MACE-MPA-0 (machine-learned potential) gives BeCdO2 [I-42d] (uniaxially strained by +2% along [100]) a volume of 11 Å³/atom.
r2SCAN meta-GGA predicts that TiZrCrMo3 [R3m] has a calculated bandgap of 0.0 eV.
GGA-PBEsol predicts that Cr2O [P-3m1] (remark: not the ground state; doubtful) has a lowest zone-centre optic mode frequency (negative when imaginary) of -55.66 cm⁻¹.
SCAN+rVV10 predicts that GaAl4N5 [Immm] (P = 9 GPa) has a volume of 8 Å³/atom.
HSE06 hybrid DFT predicts that Mg2Cd2ZnSe5 [Imm2] (in the Mg2Cd2ZnS5 lattice) has a calculated bandgap of 2.9 eV.
PET-OMat-S (machine-learned potential) gives CaNi2P2 [I4/mmm] a volume of 14 Å³/atom.
SCAN+rVV10 predicts that Lu2Sc2S4Br3Cl [Fmm2] (remark: doubtful: the cell isn't fully relaxed) has a mh* (harmonic average over directions) of 0.627 m₀ and a LuScS2Br2–LuScS2Cl2 mixing energy (Pmm2 endmembers as reference) of 2.569 meV per atom.
GGA-PBEsol gives Ti2Nb4N3 [Cm] (remark: without LO-TO splitting) a highest phonon wavenumber at q = 0 (without LO–TO splitting) of 624 cm⁻¹.
r2SCAN meta-GGA predicts that YInSc2Te2 [P4mm] ((001) plane strained biaxially by +0.8%) has a density of states within about 0.2 eV of the Fermi energy of 0.902 states/eV per atom, an E_strain of 0.641 meV per atom and an average in-plane stress (tensile positive) of 0.658 GPa.
TM gives Ru2CuAl [Pmmm] a density of states within about 0.2 eV of the Fermi energy of 1.354 states/eV per atom and an average electron speed at the Fermi level of 3.251 10⁵ m/s.
HSE06 hybrid DFT gives Ir7Ga [Fm-3m] a formation enthalpy of -0.1 eV atom⁻¹.
r2SCAN-L predicts that IrRuPt2O8 [Immm] (remark: doubtful: the cells may be in different spin or electronic states, so their differences needn't come from the stated change) has a density of states within about 0.4 eV of the Fermi energy of 0.476 states/eV per atom.